compound; system; theory; remark; transition level (−1/−3) above Ev [eV]
m-hafnium(IV) oxide; complex formed by substitutional fluorine on the oxygen site and a hafnium monovacancy (F_O–V_Hf); PBE0; the host may rearrange around F_O–v_Hf(-1); 2.20